Computed values

At the r2SCAN+D3(BJ) level, the (010) face of BaO3 in Aea2, No. 41 (14.3-Å-thick slab) shows a calculated smallest direct gap of 3.038 eV. At the rMS-RPBEl level, vacancy-ordered double perovskite Br6Cs2Hf shows a calculated smallest direct gap of 3.649 eV. When bulk CuI (F-43m) is measured, the band gap is 3.1 eV (approximate value). At the HSE06 level, the (110) face of marshite (CuI) (8.4-Å-thick slab) shows a calculated smallest direct gap of 3.047 eV. According to HSE06+D3, γ-H4IN has a calculated smallest direct gap of 4.796 eV and a hole mass (harmonic mean over directions) of 1.589 m_e. According to HSE12s, the (110) face of BaInO5Ta in C2/c, No. 15 (11.0-Å-thick slab) has a calculated smallest direct gap of 4.504 eV. In experiments on bulk BaTiO3 (tetragonal, P4mm), the smallest direct gap is 3.13 eV (single crystal, 298 K, from k^2 extrapolation, optical absorption edge). According to HISS+SOC, the (110) surface of BaTiO3 in C2/c (15.1 Å film) has a calculated smallest direct gap of 5.966 eV. According to HSE06, a (010) film of BaF4Mg (ca. 7 Å thick) has a calculated smallest direct gap of 8.704 eV. According to HSE06, the (010) surface of KNaC2 in Pnma (13.6 Å film) has a calculated smallest direct gap of 4.585 eV.